{"formula": "AgK₂Cs₃Sb₂", "sg": "R3̄m", "xc": "r2SCAN+D4", "remark": "without LO-TO splitting", "highest phonon wavenumber at q = 0 (without LO–TO splitting) [cm⁻¹]": 180}
{"formula": "CuAgLa₂Si₂", "sg": "P6̄m2", "xc": "SCAN", "density of electronic states g(E) within roughly 0.2 eV on either side of the Fermi level [states/eV per atom]": 0.448}